First-principles data

A substitutional Mo dopant (MoAu) in Au (space group No. 225) was studied in RPBE on r2SCAN geometries, where its magnetic moment of Mo equals 2.02 μB.
Within DFT-r2SCAN, Mo on Al's site in V2AlC (space group P63/mmc) is found to have a magnetic moment of Mo of 0 μB, a relaxation volume of 1.5 Å³, a shortest Mo-V distance of 2.72 Å and a shortest Mo-Al distance of 2.85 Å.